{"compound": "Al3Pd2Sr2", "space_group": "C2/m", "method": "DFT (r2SCAN)", "elastic stiffness constant C46 [GPa]": 4.6}
{"compound": "La3Ni2Zn2", "space_group": "C2/m", "method": "DFT (r2SCAN)", "elastic stiffness constant C46 [GPa]": 2.7}
{"compound": "CGd3I3", "space_group": "P21/m", "method": "r2SCAN+rVV10", "elastic stiffness constant C44 [GPa]": 23.5, "elastic stiffness constant C55 [GPa]": 22.7, "elastic stiffness constant C66 [GPa]": 29.0, "elastic stiffness constant C15 [GPa]": -0.3, "elastic stiffness constant C25 [GPa]": 0.6, "elastic stiffness constant C35 [GPa]": 1.1}
{"compound": "Ca2AlRhO6", "space_group": "P21/c", "method": "DFT (r2SCAN)", "elastic stiffness constant C11 [GPa]": 296, "elastic stiffness constant C12 [GPa]": 136, "elastic stiffness constant C13 [GPa]": 132, "elastic stiffness constant C22 [GPa]": 289, "elastic stiffness constant C23 [GPa]": 126, "elastic stiffness constant C33 [GPa]": 316}
{"compound": "BiIO3Te", "space_group": "P21/c", "method": "r2SCAN+rVV10", "elastic stiffness constant C46 [GPa]": -3.6}
{"compound": "VW", "space_group": "Cmmm", "method": "DFT (r2SCAN)", "elastic stiffness constant C11 [GPa]": 393, "elastic stiffness constant C12 [GPa]": 199, "elastic stiffness constant C13 [GPa]": 187, "elastic stiffness constant C22 [GPa]": 365, "elastic stiffness constant C23 [GPa]": 203, "elastic stiffness constant C33 [GPa]": 368}
{"compound": "Ba4InO2", "space_group": "Ima2", "method": "r2SCAN+rVV10", "elastic stiffness constant C11 [GPa]": 51.4, "elastic stiffness constant C12 [GPa]": 16.6, "elastic stiffness constant C13 [GPa]": 9.3, "elastic stiffness constant C22 [GPa]": 56.5, "elastic stiffness constant C23 [GPa]": 24.3, "elastic stiffness constant C33 [GPa]": 41.2}
{"compound": "CGaTi3", "space_group": "P4/mbm", "method": "DFT (r2SCAN)", "elastic stiffness constant C11 [GPa]": 292, "elastic stiffness constant C12 [GPa]": 97.5, "elastic stiffness constant C13 [GPa]": 98.3, "elastic stiffness constant C33 [GPa]": 310, "elastic stiffness constant C44 [GPa]": 84.3, "elastic stiffness constant C66 [GPa]": 138}
{"compound": "BiFeO5V", "space_group": "P-1", "method": "r2SCAN+U", "elastic stiffness constant C45 [GPa]": 21.7, "elastic stiffness constant C46 [GPa]": 1.8, "elastic stiffness constant C56 [GPa]": 4.9}
{"compound": "InS2Sc", "space_group": "P63/mmc", "method": "DFT (r2SCAN)", "elastic stiffness constant C11 [GPa]": 95.8, "elastic stiffness constant C12 [GPa]": 29.2, "elastic stiffness constant C13 [GPa]": 27.3, "elastic stiffness constant C33 [GPa]": 110, "elastic stiffness constant C44 [GPa]": 24.6}
{"compound": "C12H8BrCuN2", "space_group": "P-1", "method": "r2SCAN+rVV10", "elastic stiffness constant C24 [GPa]": 0.9, "elastic stiffness constant C25 [GPa]": -0.5, "elastic stiffness constant C26 [GPa]": -1.1, "elastic stiffness constant C34 [GPa]": -1.7, "elastic stiffness constant C35 [GPa]": -8.1, "elastic stiffness constant C36 [GPa]": -3.0}
{"compound": "Cl6KNaPb2", "space_group": "R3", "method": "r2SCAN+rVV10", "elastic stiffness constant C15 [GPa]": 0.2}